First-principles data

Zr3HfI8 in R3m by HSE06+D3 → theoretical bandgap energy 0.9 eV